## a-GaZnO (Ga:Zn = 2:1), Ga atom (with a share of the trapped electrons; neighbours O at 1.94, 1.94 and 2.23 Å; H at 1.76 Å; nearest metal Ga at 2.50 Å; 1.74 Å from the defect) at an O vacancy with one H 3.0 Å away (charge -1; as H on metal; the missing O was bonded to 2 Ga and 2 Zn; the metals nearest to the vacant site are Ga at 1.1 Å, Ga at 1.7 Å, Zn at 2.5 Å, Ga at 3.2 Å and Zn at 3.4 Å)
LAK ΔSCF on r²SCAN geometries results
remark: not checked against measurements; a learned potential made the glass; metals trap two of the electrons; includes a lasting rearrangement of the glass; without the cell's charged background, about 0.2 eV higher per unit of positive charge
Ga 2p XPS binding energy shift vs. the mean over Ga atoms in the defect-free film: -0.43 eV

## monoclinic ZrO2, Rh atom occupying a Zr lattice site, charge +2, spin 3/2, about C1 symmetry, nucleus: O with 3 Zr at 2.18 to 2.25 Å and 1 O at 2.49 Å, 2.87 Å from the atom with the most spin
r²SCAN on HSE06 geometries results
remark: a lower, rearranged state exists
nuclear quadrupole coupling constant of ¹⁷O: -10.9 MHz
atomic spin population (Voronoi partitioning): 0.693 electrons

## ZrSSe (S-Zr-Se from the bottom) on SnS2 bilayer midway between AbC AbC and AbC BcA stacking, anion positions in capital letters, lowest plane first, strained to remove the lattice mismatch
r²SCAN+rVV10 results
remark: not checked against measurements
interlayer sliding energy measured from the AbC AbC registry: 21.21 meV per unit cell
interlayer distance between facing atomic planes: 3.158 Å
potential step ΔV (upper minus lower vacuum): -38.9 mV

## reaction AlCpCl* → AlCl* + (Cp)* on Al/Ru-terminated RuAl(110)
harmonic transition-state theory on r²SCAN+rVV10//rev-vdW-DF2 results
remark: the same calculation in rev-vdW-DF2 missed its lab check on barriers; the slab's lower magnetic state isn't used
log10 of the reverse rate constant in s⁻¹ at 300 °C, per site at unit coverages: 7.5

## a free-standing (101) film of 6 cation layers cut from tetragonal (P42/nmc) HfO2, indexed on a 3.6 × 3.6 × 5.2 Å cell, with 2 H2O taken up on each face, doped with 2 Gd for Hf and 1 O vacancy per 45 Å² cell, dopants in the second cation layer at the face with the lower vacuum level before doping
r²SCAN+rVV10 results
remark: not checked against measurements; sensitive to the arrangement of H; the k-mesh can miss a band edge; 4f levels left out
E_vac − E_VBM at the face with the higher vacuum level before doping: 6.92 eV
I_P at the lower-vacuum-level face (pre-doping): 5.60 eV
electron affinity on the side that had the higher vacuum level in the undoped film: 2.80 eV
E_A at the face with the lower vacuum level prior to doping: 1.48 eV
calculated E_gap (counting any surface states): 4.13 eV

## low-cristobalite SiO2(101) with surface fluorine at an areal density of 4.9 nm⁻², C atom (bonded to 3 H and Si; one of 2 alike) of intact adsorbed SiMe2(NMe2)2, coverage = 0.61/nm2
PBEsol ΔSCF on r²SCAN+rVV10 geometries results
remark: its lab check passed, but had no case like this
C 1s core ionization energy (relative to the vacuum level of the surface with no adsorbate, calibrated using one experimental peak): 290.57 eV

## conversion of gaseous CoH(PF3)4 + 2 SiHCl3 + 3/2 H2 into solid CoSi2 and gaseous 4 PF3 + 6 HCl
ωB97M-V with measured sublimation enthalpies and rev-vdW-DF2's formation energy of the solid results
remark: this method missed its lab check
ΔH_r at 298 K: 3.97 eV

## Ni on W's site beside an adatom of H in free-standing monolayer 2H-WSe2
r²SCAN+rVV10 + spin-orbit coupling results
remark: such values missed their lab check
ε(1+/0) − E_v: 0.03 eV
E_c − ε(1+/0): 1.39 eV
charge-state transition energy E(+1/0) on the absolute vacuum scale: -5.06 eV
ε(0/1−) − E_v: 0.83 eV
E_c − ε(0/1−): 0.58 eV
charge-state transition energy E(0/-1) on the absolute vacuum scale: -4.26 eV

## near-interface Ga dangling bond with three N back-bonds at HfO2/GaN(0001), 0.7 Å into the GaN from interface 1, the Ga face, (0001), of GaN against HfO2, total charge 0, reaction: Ga• + HF → Ga-F + H
RPBE results
remark: one path at one site in one model; the released atom ends up bonded, not free; not checked against measurements
energy change from the isolated neutral dangling bond and gaseous HF to the initial state: 0.46 eV
TS energy referenced to the separated reactants, neutral dangling bond and gas-phase HF: 1.24 eV

## Zn-substituted 4H-SiC (P63mc, 6.25% of Si atoms replaced, dopant density 3.0×10²¹ cm⁻³), periodic neutral impurity centers of 3m symmetry, hexagonal site with a first shell of 4 C, pristine r2SCAN lattice vectors, non-SOC calculation
HSE06 on r²SCAN geometries results
remark: not checked against measurements; another form is close in energy, and other methods may prefer it; its carriers are neither clearly free nor bound
shift due to doping of the lowest-lying minority-spin state of the split conduction band minimum (CBM): 0.054 eV
spectral weight w of the lowest-lying sublevel of the minority-spin conduction-band edge: 22 %
doping-induced shift of the second-lowest level of the split conduction band edge (minority spin): 0.169 eV
spectral weight of the second-lowest CBM-derived level (minority spin): 34 %
doping-induced energy shift of the 3rd-lowest sublevel of the split conduction band edge, minority spin: 0.483 eV
spectral weight of the third-lowest CBM-derived level (minority spin): 28 %

## Ru(cymene)(chd) adsorbed on Ru(0001) precovered with 5.0 O per nm², 1.59 nm² cell, chd: 1,3-cyclohexadiene, cymene: p-cymene
r²SCAN+rVV10//rev-vdW-DF2 results
remark: the same calculation in rev-vdW-DF2 missed its lab check on clean surfaces
energy of adsorption (negative = exothermic): -1.81 eV
coverage-induced change in adsorption energy from the clean surface (positive if weaker): 0.53 eV

## clean W(110), F atom (bonded to W, and to W of the surface; one of 3 alike) of intact adsorbed WF6, coverage = 0.88/nm2
r²SCAN ΔSCF on r²SCAN+rVV10 geometries results
remark: not checked against measurements; at best metastable, as a reacted form is lower
F 1s binding energy shift relative to F bonded to W in gas-phase WF6 (work function of the adsorbate-free surface added): -3.62 eV
F 1s BE shift, initial-state part (adsorbate-free surface WF added, reference: F bonded to W in gas-phase WF6): -0.59 eV
electronic relaxation part of the work-function-corrected fluorine 1s XPS shift vs. F attached to W in WF6 vapour (Φ of the adsorbate-free surface added): -3.03 eV